Simulation summary

[RPBE//rev-vdW-DF2] reaction W(C6H6)2* → W(cyclo[CCHCHCHCHCH])(C6H6)* + H* on Si-terminated tetragonal WSi2(112) (remark: the barrier may be too low, as DFT didn't follow the whole path; the barrier may be far too high, as the path may not begin at the reactant's lowest pose; no saddle, as the path falls straight to the products): energy of the proposed path's top above the adsorbed reactant = 0.28 eV, energy of the proposed path's top relative to the gas-phase reactant = 0.34 eV
[r²SCAN ΔSCF on r²SCAN+rVV10 geometries] clean Cu(111) surface, surface Cu atom (bonded to 9 Cu, and to O of the adsorbate; 0.1 Å above the adsorbate-free surface's top heavy atom) beside intact adsorbed tBuCOOH, adsorption density 1.14 nm⁻² (remark: its lab check passed, but had no case like this): core-level Cu 2p3/2 binding energy (from the Fermi level, calibrated to one measured line) = 932.46 eV, core-level Cu 2p3/2 binding-energy shift (relative to the substrate's own line) = -0.34 eV, initial-state part of the Cu 2p3/2 shift (relative to the substrate's own line) = -0.31 eV, final-state (screening) part of the Cu 2p3/2 shift (relative to the substrate's own line) = -0.03 eV
[DFT-r2SCAN] a-In–Ga–Zn–O with cation ratio In:Ga:Zn = 2:2:1, O atom (bonded to 1 In, 1 Ga and 2 Zn; 3.39 Å from the defect) at interstitial H (charge +1; as a hydroxyl; nearest metals Ga at 2.3 Å, Ga at 2.4 Å, Ga at 2.6 Å, Zn at 2.7 Å and In at 2.7 Å) (remark: such values missed their lab check; a learned potential made the glass): quadrupole coupling C_Q of ¹⁷O = -2.95 MHz, field-gradient asymmetry η = 0.31
[HSE06 on r²SCAN+rVV10 geometries] Sc/Ta co-substituted Pca2₁ HfO2 (Sc on 12.5% of cation sites, Ta on 12.5% of cation sites), zero external stress, single Hf24Sc4Ta4O64 SQS cell, concerted ferroelectric switching via tetragonal geometry (remark: the tetragonal structure is distorted): calculated band gap (at the transition state) = 5.46 eV
[DFT-r2SCAN] P-4m2 Si3Ge with 7.5×10²⁰ Sb atoms/cm³ occupying 2.08% of the Si positions, ordered alloy, periodic array of neutral dopants, site beside 2 Si and 2 Ge, at the undoped r2SCAN lattice, site symmetry mm2, no spin-orbit coupling (remark: not checked against measurements; another form is close in energy, and other methods may prefer it): band velocity relative to the undoped band's (corrected for the array's band folding, at the Fermi surface) = 1, spectral weight kept by the unfolded band (at the Fermi surface) = 98 %, share of the band on Sb (at the Fermi surface) = 4.8 %, share of the band on the replaced atom before doping (at the Fermi surface) = 1.5 %
[r²SCAN-D4//ωB97X-D3(BJ)] dissociative electron capture by gaseous BiF3 to give BiF2 + F⁻ (remark: not checked against measurements): thermochemical threshold energy at 0 K = 1.17 eV
[RPBE//r²SCAN+rVV10] Br-covered Si(001)-2×1, neutral C atom on Si's site, 2.36 nm² supercell (remark: r2SCAN+rVV10 missed its lab check): segregation energy from the ninth atomic layer to the sixth atomic layer (negative if favourable) = -0.03 eV
[r²SCAN+rVV10] bare Si(001)-2×1, band of the antisymmetric Si-H stretch of SiH3 bonded to Sn (one mode per cell) at the reacting site after the step SiH4(g) → SiH3* + H* (at the two atoms of one dimer (bare Si and bare Sn)), 2.4 nm² surface cell (remark: the product may have lower forms): harmonic wavenumber = 2231 cm-1, anharmonic wavenumber (Morse estimate) = 2154 cm-1, harmonic wavenumber with D in place of H = 1613 cm-1